compound  space group  system  theory  remark  formation energy [eV]
W2SSe3  P3m1  neutral selenium vacancy (site 1 of 3), 24-atom supercell, referenced to the pure elements  rev-vdW-DF2  -  3.03
K2TaNbO6  Fm-3m  neutral Ta vacancy, 40-atom cell, from the pure elements  SevenNet-0 (machine-learned potential)  -  16.96
MnSe  C2/m  neutral Se interstitial, under +2% of biaxial strain in the (11-20) plane, 36-atom cell, Se-rich  GGA-PBEsol  -  1.18
Mg3Zn2O5  C2/m  neutral magnesium vacancy (site 2 of 2), 30-atom supercell, referenced to the pure elements  DFT-LDA  -  7.78
In5Ga3N8  P-4  neutral In vacancy (site 4 of 4), 32-atom cell, from the pure elements  GGA-PBE  -  5.43
ZnCr2O4 (zinc chromite)  I41/amd  neutral lithium interstitial, 28-atom supercell, referenced to the pure elements  DFT-LDA  doubtful: it includes the strain energy of another functional's geometry  0.52
NaLiNb2O6  R3  neutral sodium-on-lithium antisite defect, 40-atom supercell, referenced to the pure elements  PW91  doubtful: it includes the strain energy of another functional's geometry  0.29
graphite (carbon)  P63/mmc  neutral hydrogen interstitial, 36-atom supercell, referenced to the pure elements  SevenNet-l3i5 (machine-learned potential)  doubtful: it includes the strain energy of another functional's geometry  1.08
Al4SnO8  C2/m  neutral aluminum vacancy (4-fold site), 39-atom supercell, referenced to the pure elements  r2SCAN+D3(BJ)  -  13.11
B4 magnesium selenide  -  neutral magnesium self-interstitial, 36-atom simulation cell, Mg-rich chemical potentials  PET-OMat-S (machine-learned potential)  -  2.39
SeS (selenium monosulfide)  P2  neutral selenium vacancy (next to 2 S), 24-atom simulation cell, Se-rich chemical potentials  TPSS  doubtful: it includes the strain energy of another functional's geometry  0.75
TaNbCo4  F-43m  neutral tantalum-on-cobalt antisite defect, 24-atom supercell, referenced to the pure elements  MACE-MPA-0 (machine-learned potential)  -  0.65
In2GaAlAs4  R3m  neutral aluminum vacancy, 32-atom supercell, referenced to the pure elements  optB88-vdW  doubtful: it includes the strain energy of another functional's geometry  3.17
InAlO3  C2/m  neutral indium vacancy, 30-atom supercell, referenced to the pure elements  GGA-PBEsol  -  9.29
In4Ga3As7  P1  neutral indium-on-gallium antisite defect (site 2 of 2), 28-atom supercell, referenced to the pure elements  AM05  doubtful: it includes the strain energy of another functional's geometry  0.26
LiPSe2  Cc  neutral phosphorus vacancy, (100) biaxial strain ε = +2.4% (indexed on the ordered crystal's axes), 32 atoms per cell, elemental reference states  PBEsol+D3(BJ)  doubtful: it includes the strain energy of another functional's geometry  1.35
SnBiSbS4  -  neutral antimony vacancy in a sheet, 28-atom supercell, referenced to the pure elements  r2SCAN meta-GGA  doubtful  1.06
Lu3In2N5  C2/m  neutral nitrogen vacancy (site 1 of 3), 30-atom supercell, referenced to the pure elements  PET-OMAD-S (machine-learned potential)  -  1.63
antiferrodistortive strontium titanium trioxide  -  neutral strontium vacancy, 30-atom supercell, referenced to the pure elements  GGA-PBE  -  8.42
WTiSi2  Pmm2  neutral tungsten vacancy, 32-atom supercell, referenced to the pure elements  GGA-PBEsol  -  1.81
Ca4PBiO  I4mm  neutral P vacancy, 35-atom cell, from the pure elements  vdW-DF-cx  doubtful: it includes the strain energy of another functional's geometry  4.59
YSc2In2N5  R3m  neutral Y-on-In antisite (site 1 of 2), 30-atom cell, from the pure elements  DFT-LDA  doubtful: it includes the strain energy of another functional's geometry  -4.26
bcc elemental lithium  -  neutral hydrogen interstitial, 54-atom supercell, referenced to the pure elements  GGA-PBE  doubtful: it includes the strain energy of another functional's geometry  -0.52
NiCuAl  P3m1  neutral Ni vacancy, 27-atom cell, from the pure elements  r2SCAN meta-GGA  doubtful: it includes the strain energy of another functional's geometry  1.54